First-principles data

crystal, case, method, remark, result
bare Ru(0001), "band of the antisymmetric N-C stretch of CH bonded to two C and N (mixed with the rock of CH3 bonded to C; one mode per cell) at the reacting site after the step SiH3(NiPr2) → SiH3* + NiPr2*, 1.0 nm² cell", rev-vdW-DF2, not checked against measurements; the product may have lower forms, "infrared intensity (per cell, field normal to the surface) 0.0 km/mol"
Si(001)-2×1 with adsorbed Cl on all spectator sites, "band of the bend of SiH bonded to two Cl and Si (the lower in wavenumber of 2 such; one mode per cell) at the reacting site after the step SiHCl3(g) → SiHCl2* + Cl* (at the two atoms of one dimer (bare Si and bare Si)), 2.4 nm² cell", DFT (PBEsol), "not checked against measurements; the product may have lower forms; rough, from few k-points", "infrared intensity (per cell, summed over both in-plane directions) 18 km/mol"